formula  space group  theory  result
monoclinic GeP  C2/m  r2SCAN+rVV10  average Bader volume of Ge 17.6 Å³; average Bader volume of P 25.2 Å³
tetragonal V₂Ru₃Pt  #141  r²SCAN  lightness (L*) 85; CIELAB a* 2; CIELAB b* (+ yellow, − blue) -1; chroma C* 2
orthorhombic SrMgCu  #71  r²SCAN  ΔEf -0.04 eV per atom
KTP-type KVO(PO₄)  -  r2SCAN+U  convex hull distance ΔE_hull 0.0 meV/atom; theoretical density 3.13 g/cm^3
Ca2MgZn  P4/mmm  r²SCAN  ε2^inter(3 eV) 5.0; ε2^inter(5 eV) 2.7
orthorhombic Th₂NiB₁₀  #55  r²SCAN  density of states at the Fermi level 0.27 per eV per atom
Ba2CaAsO6  Fm-3m  r²SCAN  bulk modulus B0 122 GPa
Y2GeWO8  I-4  r2SCAN + SOC  r2SCAN-calculated gap including spin-orbit effects 3.46 eV
Ni2RuPt  P4/mmm  r²SCAN  hyperbolic bandwidth 0.00 eV; average interband contribution to Im(ε) in the 800–2500 nm range 105
tetragonal TiRh₅Zn₂  #139  r²SCAN  3d-projected electron count per Ti site in the occupied bands 2.7; band center ε_3d − EF of occupied Ti states -2.45 eV; 4d-projected electron count per Rh site in the occupied bands 8.4; band center ε_4d − EF of occupied Rh states -2.63 eV; 3d-projected electron count per Zn site in the occupied bands 10; band center ε_3d − EF of occupied Zn states -7.10 eV
orthorhombic TbRuGe  #62  r²SCAN  lightness (L*) 73; CIELAB a* 4; CIELAB b* (+ yellow, − blue) -1; chroma C* 4
orthorhombic SrNb₂O₄  #57  r²SCAN  hole effective mass along [100] 0.62 mₑ; hole effective mass along the c axis 0.66 mₑ; hole effective mass along the b axis 0.82 mₑ
monoclinic MnRhAs₆  #12  r²SCAN  principal EFG component Vzz at the Mn site -0.61 ×10²¹ V/m²; EFG asymmetry parameter η at the Mn site 0.77; absolute value of eQV_zz/h at the manganese nucleus 4.89 MHz; frequency of the uppermost Mn NQR line 1.34 MHz; principal EFG component Vzz at the Rh site -1.65 ×10²¹ V/m²; EFG asymmetry parameter η at the Rh site 0.40
orthorhombic SrCu₂Ga₅  #71  r²SCAN  principal EFG component Vzz at the Sr site 2.64 ×10²¹ V/m²; EFG asymmetry parameter η at the Sr site 0.42; absolute value of eQV_zz/h at the strontium nucleus 19.5 MHz; frequency of the uppermost Sr NQR line 3.20 MHz; principal EFG component Vzz at the Cu site 1.03 ×10²¹ V/m²; EFG asymmetry parameter η at the Cu site 0.32
SrIrF5  C2/c  r²SCAN  principal EFG component Vzz at the Sr site -3.39 ×10²¹ V/m²; EFG asymmetry parameter η at the Sr site 0.29; absolute value of eQV_zz/h at the strontium nucleus 25.0 MHz; frequency of the uppermost Sr NQR line 4.14 MHz
orthorhombic BaLaPdS₃  #63  r2SCAN+rVV10  ΔEf -1.88 eV per atom